| formula | space group | case | theory | result |
|---|---|---|---|---|
| tetragonal Co1 Ni6 Pt1 | P4/mmm | - | PW91 | density of states within about 0.2 eV of the Fermi level 1.396 states/eV per atom; spin polarisation near the Fermi level -73.46 %; largest spin moment on one atom 1.798 μB |
| RuCuAl2 | Cmme | +1.2% uniaxial strain along [100] | r2SCAN meta-GGA | density of states within about 0.2 eV of the Fermi level 0.477 states/eV per atom; energy relative to the unstrained cell 1.948 meV/atom; uniaxial stress, positive in tension 3.745 GPa |